H diffusion along the coincidence interface of Al(111) with Ti-terminated TiN(111), matched at 13:12 surface cells, rotated by 16.1°, TiN strained by -1.7% and -1.7% | RPBE (remark: the same calculation in r2SCAN missed its lab check; an idealized interface) | segregation energy relative to the most stable site in bulk Al (negative = favourable) -0.61 eV
homogeneous gas reaction in which RhCl(CO)$_{2}$ and In(CH$_{3}$)$_{3}$ swap ligands to yield Rh(CH$_{3}$)(CO)$_{2}$ and In(CH$_{3}$)$_{2}$Cl | ωB97X-D3(BJ) | reaction entropy ΔS$_{r}$ (298 K, 1 bar) -2.7 J/(mol K) | zero-point energy correction to the reaction enthalpy 1.0 kJ/mol